Computed values

| Compound | Space group | Theory | Result |
|---|---|---|---|
| lanthanum cobalt nickel arsenide La₂CoNi₃As₄ | P4̄m2, #115 | DFT (r2SCAN) | ρλ along the worst axis 45.4 ×10⁻¹⁶ Ω m²; current spin polarisation P 30 % |
| Ni₂MnGeO₆ | R3, #146 | r2SCAN+U | saturation magnetic polarisation J_s 0.12 T |
| FeCo | Amm2 | DFT (r2SCAN) | free-carrier plasma frequency 6.88 eV; root-mean-square Fermi velocity 6.17 ×10⁵ m/s; ρ·λ 8.27 ×10⁻¹⁶ Ω m²; lowest plasma frequency ω_p 6.72 eV; maximum plasma frequency 6.97 eV; product of bulk resistivity and mean free path (ρ_0λ) along the optimal axis 7.72 ×10⁻¹⁶ Ω m² |
| ZrRhGe | P-62m | DFT (r2SCAN) | Ge 4p orbital occupancy per atom 3.0; mean energy of the filled germanium 4p states measured from the Fermi level -3.62 eV |